Computed values

[r2SCAN-D4//ωB97X-D3(BJ)] gaseous Al(OH)2, name: dihydroxoaluminium (remark: not checked against measurements; a structure keeps a stray imaginary mode): adiabatic IP = 7.41 eV
[PBE0-D3(BJ)//ωB97X-D3(BJ)] gaseous RuF4, name: ruthenium tetrafluoride (remark: not checked against measurements; a ground state's spin is unsure): adiabatic IP = 11.61 eV
[B2GP-PLYP-D3(BJ)//ωB97X-D3(BJ)] gaseous CuCl(PF3), name: chloro(trifluorophosphine)copper (remark: not checked against measurements; the double hybrid and the other functionals disagree; an electronic state is unsure): adiabatic IP = 11.04 eV
[B2GP-PLYP-D3(BJ)//ωB97X-D3(BJ)] gaseous NBr, name: nitrogen monobromide (remark: not checked against measurements; spin-contaminated): adiabatic IP = 10.61 eV
[r2SCAN-D4//ωB97X-D3(BJ)] gaseous Co(CO)2(NO), name: dicarbonyl(nitrosyl)cobalt (remark: not checked against measurements): adiabatic IP = 8.10 eV, vertical electron affinity = 1.58 eV, adiabatic electron affinity = 2.05 eV, anion VDE = 2.44 eV
[r2SCAN-D4//ωB97X-D3(BJ)] gaseous CH3CHFCH3, name: 2-fluoropropane: adiabatic IP = 10.48 eV
[ωB97M-V//ωB97X-D3(BJ)] gaseous Ga(NMe2)3, name: tris(dimethylamido)gallium (remark: not checked against measurements): adiabatic IP = 7.33 eV, adiabatic electron affinity = 0.08 eV, anion VDE = 1.03 eV
[r2SCAN-D4//ωB97X-D3(BJ)] gaseous AlMe3, name: trimethylaluminium (TMA): adiabatic IP = 8.66 eV